DFT results

| formula | symmetry | case | functional | remark | result | lab value |
|---|---|---|---|---|---|---|
| Al2AsP | P-4m2 | - | PBE+D3(BJ) | doubtful | ⟨ε∞⟩ 8.741; mean long-wavelength refractive index 2.957 | - |
| L11 PtCu | R-3m | - | PBE | - | atomic volume 14 Å^3/atom | - |
| ScAu3 | P63/mmc | neutral gold-on-scandium antisite, supercell of 24 atoms, under gold-rich conditions | PBE | - | E_form 0.0 eV | - |
| K2O6BrCl | R3m | selenium dopant on a chlorine site, 1/4 substitution | LDA | doubtful: it includes the strain energy of another functional's geometry | energy of substitution -0.8 eV | - |
| MgZnSiO4 | Imma | boron dopant on a silicon site, 1/8 substitution | LDA | doubtful: it includes the strain energy of another functional's geometry | energy of substitution 3.9 eV | - |
| In2NAs | P3m1 | - | PBEsol | - | E_form 0.1 eV/atom | - |
| (0001) phenacite-type Ge3N4 surface | - | 7.7 Å thick film | LDA | - | ionisation energy 6.2 eV | - |
| (110) Al2MnCu surface | P4/mmm | 4.0 Å thick film | PET-OMat-S (machine-learned potential) | - | surface energy σ 1.5 J/m² | - |
| Ag2O | - | (111)-cut slab, thickness ≈ 11 Å, Se substituted for the outermost O | PBE | - | electron affinity 4.4 eV | - |
| NiCu3 | Pmmm | - | PBE | doubtful | electronic DOS in a window of about ±0.2 eV centered on the Fermi energy 0.522 states/eV per atom | - |
| Zr3Se2S4 | P-1 | two-dimensional structure, 1 ML | vdW-DF-C09 | - | electron affinity 5.3 eV | - |
| In16Se11S | Pm | - | SevenNet-0 (machine-learned potential) | doubtful: it relaxed to a cell whose proportions differ from the given one's by over 8% | atomic volume 29 Å^3/atom | - |
| TaNbO4 | Pmmm | - | BLYP | doubtful: it includes the strain energy of another functional's geometry | E_form -2.7 eV/atom | - |
| InP | - | (110) film, about 8 Å thick, with N for the outermost P | LDA | - | ionisation energy 5.2 eV | - |
| SnPtS4 | P3m1 | neutral S-on-Pt antisite, 24-atom cell, from the pure elements | PBE | doubtful: it includes the strain energy of another functional's geometry | E_form 2.8 eV | - |
| B2AsSb | P-4m2 | neutral Sb vacancy, 32-atom cell, from the pure elements | PBE | - | E_form 4.8 eV | - |
| Cd2MgS3 | P3m1 | (11-20) surface, 4.1 Å film | PBEsol | - | surface energy σ 0.4 J/m² | - |
| SiC | P63/mmc | - | PW91 | - | calculated VBM–CBM gap 0.0 eV | SiC (4H, P63mc): band gap 3.26 eV (indirect) |
| Li4BrCl3 | Pm-3m | - | GW (G0W0 from PBE) | - | calculated VBM–CBM gap 8.5 eV | - |
| fcc Al | - | - | RPBE+D3 | - | electronic DOS in a window of about ±0.2 eV centered on the Fermi energy 0.387 states/eV per atom; average vF 14.81 10⁵ m/s | - |
| (11-20) CdZnPF surface | P-6m2 | 6.1 Å thick film | PBEsol | - | ionisation energy 5.3 eV | - |
| GeTeSe | - | two-dimensional structure | r²SCAN | - | work function Φ 5.4 eV | - |
| BaGa3Au2 | P-3m1 | - | PET-OMAD-S (machine-learned potential) | - | Γ-point frequency of the computational cell's topmost phonon branch 163.0 1/cm | - |
| InSb | Cmcm | tin dopant on an indium site (next to 6 Sb), 1/12 substitution | rVV10 | doubtful: it includes the strain energy of another functional's geometry | energy of substitution 0.1 eV | - |
| V2AlC MAX phase | P63/mmc | Zn substituting for Al, 12.5% Zn | PBEsol | - | electronic DOS in a window of about ±0.4 eV centered on the Fermi energy 0.552 states/eV per atom | - |
| YInGa2O6 | R3 | neutral indium-on-yttrium antisite, 40-atom host supercell | PBE | - | calculated widest DOS gap near the Fermi level EF 1.938 eV; calculated energy separation between the highest filled and lowest empty states 1.938 eV | - |
| CdMgMoWO8 | P2 | - | r²SCAN | - | electron band mass 2.06 m₀ | - |
| bct Sn | I4/mmm | Pb substituting for Sn, 6.25% Pb | LDA | doubtful | electronic DOS in a window of about ±0.4 eV centered on the Fermi energy 0.481 states/eV per atom | - |
| HfZrH4 | Imma | neutral H vacancy (next to 6 H, 3 Hf and 1 Zr), 24-atom cell, from the pure elements | LDA | doubtful: it includes the strain energy of another functional's geometry | E_form 1.3 eV | - |
| (001) B11 ZrAg surface | - | 6.5 Å thick film | LDA | - | work function Φ 4.2 eV | - |
| Li2GaAlO4 | C2/m | - | LDA | doubtful: it includes the strain energy of another functional's geometry | E_form -2.7 eV/atom | - |
| AlBSb2 | R3m | zinc dopant on a boron site, 1/7 substitution | PBEsol | - | energy of substitution -1.8 eV | - |